According to rSCAN, TiMoGe₂ in P6̄m2 ((0001) biaxial strain, ε∥ = +2.4%, ε⊥ = 0) has a density of states within about 0.2 eV of the Fermi level of 0.639 states/eV per atom and a mean Fermi velocity of 3.651 10⁵ m/s.